Computed values

Experimentally, Pd on GaAs has a Schottky barrier for electrons of 0.91 eV (single crystal, (100) face, n-type, I-V) and a Schottky barrier for holes of 0.48 eV (single crystal, (100) face, thin native oxide at interface, IV). Calculations on Pd on GaAs(110) with r2SCAN with HSE06 band edges (remark: this method failed a lab check: a barrier's change between two contacts on one III–V crystal; this method failed a lab check: a barrier's change between two nitrides or other such compounds on Si or Ge) yield a Schottky barrier height for electrons of 0.71 eV and a Schottky barrier height for holes of 0.52 eV.
With r2SCAN+rVV10 with HSE06 band edges, we obtain for R-3m PdCoO2(0001) on P63/mmc MoSe2(0001) (remark: this method failed a lab check: a barrier's change between two metals on one substrate) a Schottky barrier height for electrons of 0.51 eV and a Schottky barrier height for holes of 0.89 eV.
With r2SCAN with HSE06 band edges, we obtain for Rh deposited on AlGaN₂ (101̄0) (remark: this method failed its lab check) a Schottky barrier height for electrons of 2.03 eV and a Schottky barrier height for holes of 2.15 eV.
With r2SCAN+rVV10 with HSE06 band edges, we obtain for the Mg (0001)/ZrSe₂ monolayer junction (remark: this method failed a lab check: a barrier's change between two contacts, against spectra) a Schottky barrier height for electrons of 0.243 eV and a Schottky barrier height for holes of 0.80 eV.
With r2SCAN with HSE06 band edges, we obtain for ScIr deposited on InGaAs₂ (001) (remark: this method failed its lab check) a Schottky barrier height for electrons of -0.17 eV and a Schottky barrier height for holes of 0.69 eV.
When TiSi2 on Si is measured, the Schottky barrier for electrons is 0.58 eV (n-type Si, C54 TiSi2) and the Schottky barrier for holes is 0.53 eV (p-type). Calculations on TiSi₂ deposited on Si (111) with r2SCAN with HSE06 band edges (remark: this method failed its lab check) yield a Schottky barrier height for electrons of 0.46 eV and a Schottky barrier height for holes of 0.66 eV.
Calculations on Nb₂Se₃ (101̄) on TiNiSn (110) with r2SCAN+rVV10 with HSE06 band edges (remark: this method failed a lab check: a barrier's change between two metals on one substrate) yield a Schottky barrier height for electrons of -0.05 eV and a Schottky barrier height for holes of 0.65 eV.
With r2SCAN+rVV10 with HSE06 band edges, we obtain for P63/m Nb3S4(10-10) on P-3m1 HfS2(0001) (remark: this method failed a lab check: a barrier's change between two metals on one substrate) a Schottky barrier height for electrons of 0.25 eV and a Schottky barrier height for holes of 1.60 eV.
With r2SCAN with HSE06 band edges, we obtain for Ir deposited on AlSb (110) (remark: this method failed a lab check: a barrier's change between two contacts on one III–V crystal; this method failed a lab check: a barrier's change between two nitrides or other such compounds on Si or Ge) a Schottky barrier height for electrons of 1.02 eV and a Schottky barrier height for holes of 0.55 eV.
With r2SCAN+rVV10 with HSE06 band edges, we obtain for the Mo (111)/WSSe monolayer (S side down) junction (remark: this method failed a lab check: a barrier's change between two contacts, against spectra) a Schottky barrier height for electrons of 0.748 eV and a Schottky barrier height for holes of 1.182 eV.
With r2SCAN with hybrid band edges, we obtain for GaN with an a-Al₀.₇B₀.₃O₀.₉₁N₀.₃₉ overlayer (remark: a learned potential made the glass; this method failed a lab check: barrier for electrons) a conduction-band offset (Al₀.₇B₀.₃O₀.₉₁N₀.₃₉ minus GaN) of 2.866 eV.
With r2SCAN+rVV10 with HSE06 band edges, we obtain for ScGe₂ (010) on MgGeN₂ (010) (remark: this method failed a lab check: a barrier's change between two metals on one substrate) a Schottky barrier height for electrons of 0.92 eV and a Schottky barrier height for holes of 3.25 eV.